freestanding (111)-oriented HfO2 thin film 5 cation layers thick, cut from the ferroelectric orthorhombic Pca2_1 phase, polar axis [001], H2O-covered surfaces (2 H2O/45 Å² each) by r²SCAN+rVV10 (remark: not checked against measurements; sensitive to the arrangement of H) → E_vac at the face with positive polarisation charge referenced to E_vac at the face with negative polarisation charge -1.64 eV, ionisation potential shift relative to the clean slab (measured from the bulk valence band maximum, averaged over the two faces) -0.16 eV
a free-standing (111) film of 3 cation layers cut from polar orthorhombic (Pca21) ZrO2, polar axis c, with 1 × (OH⁻ added on the positive face and H⁺ added on the negative face) per 46 Å² cell by HSE06 on r²SCAN+rVV10 geometries (remark: not checked against measurements; sensitive to the arrangement of H) → E_vac at the face with positive polarisation charge referenced to E_vac at the face with negative polarisation charge 0.37 eV, ionisation potential shift relative to the clean slab (measured from the bulk valence band maximum, averaged over the two faces) -0.58 eV